First-principles data

formula & system & method & remark & result \\
\hline
clean α-Al2O3(0001) surface & band of the C-H stretch of CH3 bonded to N (the lower in wavenumber of 2 such; 4 modes per cell) at the reacting site after the step SiMe2(NMe2)2 → SiMe2(NMe2)* + NMe2*, 1.4 nm² cell & GGA-PBEsol & other bonds also changed, which the equation doesn't show; the product may have lower forms & mean internuclear distance r of the bonds taking part in the stretch 1.116 Å \\
α-cristobalite SiO2(101) surface with 4.9 single silanol groups per nm² & band of the C-C stretch of CH bonded to two C and Hf (mixed with the bend of CH bonded to two C and Hf; the higher in wavenumber of 2 such; 4 modes per cell) at the reacting site after the step O-H* + HfCp2Cl2 → O-Hf(C5H5)2Cl* + HCl, 1.6 nm² cell & GGA-PBEsol & the product may have lower forms & mean internuclear distance r of the bonds taking part in the stretch 1.418 Å \\
otherwise H-covered Si(110) & band of the Si-H stretch of SiH bonded to Ge and two Si (one mode per cell) beside the reacting site before the step SiH3CH3(g) → SiH2CH3* + H* (at two bonded surface atoms (bare Ge and bare Ge)), 1.3 nm² cell & rev-vdW-DF2 & - & mean internuclear distance r of the bonds taking part in the stretch 1.511 Å \\
clean Al(111) & band of the antisymmetric Al-N stretch of N bonded to two Al and two C (mixed with the skeletal bend at N bonded to two Al and two C; one mode per cell) at the reacting site before the step SiMe3* → SiMe2* + Me* (earlier: SiMe3(NMe2) dissociates at its bond to NMe2), 1.1 nm² cell & r2SCAN+rVV10 & - & mean internuclear distance r of the bonds taking part in the stretch 2.026 Å; k∥ (Cartesian, interatomic, along the bond) 4.6 eV/Å²; proportion of the band due to the named motion 39 % \\
bare GaAs(110) surface & band of the antisymmetric N-C stretch of CH3 bonded to N (one mode per cell) at the reacting site after the step SiMe3(NMe2) → SiMe3* + NMe2*, 1.4 nm² cell & r2SCAN+rVV10 & the product may have lower forms & mean internuclear distance r of the bonds taking part in the stretch 1.444 Å; k∥ (Cartesian, interatomic, along the bond) 21.1 eV/Å² \\
hydroxylated monoclinic ZrO2(001) slab carrying 7.5 bridging OH groups per square nanometer & band of the Zr-O stretch of OH bonded to two Zr (mixed with the bend of OH bonded to two Zr; one mode per cell) at the reacting site after the step O-H* + MoO2Cl2 → O-MoO2Cl* + HCl, 1.1 nm² cell & rev-vdW-DF2 & the product may have lower forms & mean internuclear distance r of the bonds taking part in the stretch 2.155 Å \\
GaN(10-10) slab with a single H adsorbed on every top-layer N and a single NH2 on every top-layer Ga & band of the antisymmetric N-H stretch of weakly hydrogen-bonded NH2 bonded to Ga (one mode per cell) at the reacting site after the step N-H* + HfCl4 → N-HfCl3* + HCl, 1.0 nm² cell & rev-vdW-DF2 & the product may have lower forms & mean internuclear distance r of the bonds taking part in the stretch 1.025 Å \\
bare Ru(0001) & band of the W-F stretch of F bonded to Ru and W (the higher in wavenumber of 2 such; one mode per cell) at the reacting site after the step WF6 → WF5* + F*, 1.0 nm² cell & rev-vdW-DF2 & the product may have lower forms & mean internuclear distance r of the bonds taking part in the stretch 2.038 Å \\
(0001)-oriented β-Si3N4 with 6.0 NH2 and 6.0 NH surface species per nm² & band of the antisymmetric C-H stretch of CH3 bonded to C (4 modes per cell) at the reacting site before the step N-Hf(NH2)(NEtMe)2* + NH3 → N-Hf(NH2)2(NEtMe)* + HNEtMe (earlier: Hf(NEtMe)4 binds at N-H and loses NEtMe as HNEtMe, then NH3 replaces the grafted group's NEtMe with NH2, releasing HNEtMe), 1.5 nm² cell & r2SCAN+rVV10 & - & mean internuclear distance r of the bonds taking part in the stretch 1.094 Å; k∥ (Cartesian, interatomic, along the bond) 29.5 eV/Å² \\
OH-covered monoclinic HfO2(-111) (2.3 terminal OH nm⁻², 2.3 bridging OH nm⁻²) & band of the C-C stretch of CH3 bonded to C (2 modes per cell) at the reacting site after the step O-H* + GaEt3 → O-GaEt2* + C2H6, 1.3 nm² cell & rev-vdW-DF2 & the product may have lower forms & mean internuclear distance r of the bonds taking part in the stretch 1.534 Å \\
clean Mo(110) & band of the Mo-C stretch of CH bonded to two C and Mo (mixed with the symmetric Mo-C stretch of CH bonded to two C and two Mo; one mode per cell) at the reacting site after the step C5H5* → C5H4* + H* (earlier: Cp is adsorbed alone), 1.1 nm² cell & GGA-PBEsol & the product may have lower forms & mean internuclear distance r of the bonds taking part in the stretch 2.309 Å \\
clean Rh(111) & band of the Rh-C stretch of CH3 bonded to Al and Rh (one mode per cell) at the reacting site before the step Cl* + AlMe2* → AlMe2Cl (earlier: AlMe2Cl monomer dissociates at its bond to Cl), 1.0 nm² cell & GGA-PBEsol & - & mean internuclear distance r of the bonds taking part in the stretch 2.136 Å \\